Computed values

* monoclinic HfO2 in P21/c, Y on Hf's site next to interstitial Li, charge +1, spin 1/2, about C1 symmetry: PBEsol on HSE06 geometries (remark: a lower, rearranged state exists) spin population summed over all Hf atoms -0.04 electrons, spin population summed over all Li atoms 0.00 electrons, spin population summed over all O atoms 1.05 electrons, spin population summed over all Y atoms 0.00 electrons